tetragonal PtS by r²SCAN -> calculated bandgap energy 0.69 eV [experiment: optical gap 0.8 eV (300 K, direct)]
NiAs-type NiS, +1.2% shear strain between [11-20] and [1-100] by BLYP -> near-Fermi-level density of states (DOS, window half-width ≈ 0.2 eV) 0.722 states/eV per atom, mean Fermi velocity ⟨v_F⟩ 3.061 10⁵ m/s, strain energy per atom 0.051 meV/atom, shear stress σ_s 0.105 GPa
Sb4TeSe (space group P-3m1), +0.75% uniaxial strain along [0001] by PET-OMat-S (machine-learned potential) -> atomic volume 30.8 Å³/atom
HfSiO4 (space group P-6m2) by LAK -> conduction-band effective mass 0.64 m_e
Ba2LaNbO6 (space group C2/m), -1.6% biaxial strain in the (010) plane by PBEsol -> strain energy per atom 6.099 meV/atom, direction-averaged in-plane stress σ_ip (positive for tension) -3.956 GPa
Li6TeO6 (space group R-3) by PBE (remark: doubtful) -> calculated bandgap energy 3.22 eV
ordered Mg0.5Zn0.5O (space group P3m1) by AM05 -> E_form -2.01 eV atom⁻¹
LiNbO3 (space group C2/m) by LDA -> hole effective mass (harmonic mean over directions) 1.619 m_e